{"compound": "hydroxylated α-cristobalite SiO2(101) with 4.9 single silanols per nm²", "system": "reaction O-H* + AlMe2(OiPr) → O-AlMe(OiPr)* + CH4 (first ligand exchange), 1.63 nm² cell", "method": "r2SCAN+rVV10", "remark": "not checked against measurements", "precursor-state adsorption energy before reaction (negative = bound) [eV]": -1.65, "ΔE_rxn from the separated reactants to the separated products [eV]": -3.20, "reaction energy to the adsorbed product state, referenced to the separated reactants, before desorption [eV]": -3.37, "desorption energy of the gaseous product [eV]": 0.17}
{"compound": "Si(111) with one F bonded to every outermost Si atom", "system": "etch step (*Si)SiF3 + H(g) → *Si• + SiHF3(g) (H• breaking the last Si-Si back bond; once the site has reacted with 2 F2), 1.15 nm² cell", "method": "HSE06-D3(BJ)//r2SCAN+rVV10 with a CCSD(T) cluster correction", "remark": "not checked against measurements; an adsorbed atom starts beneath the surface", "adsorption energy of the unreacted molecule (negative = exothermic) [eV]": 0.00, "ΔE_rxn (separated reactants → separated products) [eV]": -2.26}